Computed values

amorphous InGaZnO4 (cooled at 3 K/ps), In atom (bonded to 5 O; 3.69 Å from the defect) at interstitial H (charge +1; as a hydroxyl; nearest metals Zn at 2.5 Å, Zn at 2.6 Å, In at 2.7 Å, Zn at 2.9 Å and Zn at 3.0 Å) / LAK on r²SCAN geometries (remark: such values missed their lab check, which had only other elements; a learned potential made the glass) / ¹¹⁵In NMR quadrupolar coupling parameter C_Q 226 MHz